DFT results

r²SCAN predicts that Cu2ZnSiSe2S2 (P1, triclinic) (temperature: 300) has a lattice thermal conductivity in its best direction at 300 K by the Boltzmann equation in r2SCAN of 5.19 W/(m K), a mean lattice thermal conductivity with one isotope of each element at 300 K by the Boltzmann equation in r2SCAN of 5.06 W/(m K), a share of the heat-carrying phonons' scattering that is by four-phonon collisions at 300 K by the Boltzmann equation in r2SCAN of 9.9 %, a free path beyond which half of the heat is carried at 300 K by the Boltzmann equation in r2SCAN of 135.7 nm, a lattice thermal conductivity along a at 300 K by the Boltzmann equation in r2SCAN of 4.93 W/(m K) and a lattice thermal conductivity along b at 300 K by the Boltzmann equation in r2SCAN of 5.01 W/(m K).
r²SCAN predicts that CdGaPS (R3m, rhombohedral) has a lattice thermal conductivity in its best direction at 300 K by the Boltzmann equation in r2SCAN of 20.57 W/(m K) and a rise in the lattice thermal conductivity in r2SCAN at 300 K with one isotope of each element of 5.49 %.